{"formula": "wurtzite ZnSe", "sg": "P63mc", "case": "at 1 GPa", "xc": "HSE06@PBE", "calculated band gap [eV]": 2.50, "lab value": "ZnSe (wurtzite, P63mc) at ambient pressure: band gap = 2.8 eV (0 K, direct)"}
{"formula": "perovskite KMgF3", "sg": "Pm-3m", "case": "+2.4% biaxial strain in the (001) plane, other dimensions held", "xc": "HSE06", "calculated band gap [eV]": 9.15}